First-principles data

C_O + H near the interface of amorphous HfO2 on amorphous InGa3Zn2O8, 1.9 Å from interface 1 on the amorphous InGa3Zn2O8 side; HSE06 (remark: one site in one model; the glass itself may hold the carrier; the passivant doesn't stay bonded at the defect; includes a wider rearrangement of the stack; an unsure charge correction; its depth differs with its charge; this method missed its lab check); thermodynamic charge-state transition energy (+7/+5) measured from the valence band top of amorphous InGa3Zn2O8 2.86 eV
O interstitial near the amorphous Al2O3/amorphous InGa3Zn2O8 interface, 2.4 Å from interface 1 in a-Al2O3, coordinated by 3 Al and 1 O in the 0 charge state and by 4 Al in the -2 charge state; HSE06 (remark: one site in one model; this method missed its lab check); thermodynamic charge-state transition energy (0/-2) measured from the valence band top of amorphous InGa3Zn2O8 2.35 eV; Ec − E(0/-2), amorphous InGa3Zn2O8 0.51 eV; thermodynamic charge-state transition energy (0/-2) measured from the valence band top of amorphous Al2O3 2.05 eV; Ec − E(0/-2), amorphous Al2O3 3.39 eV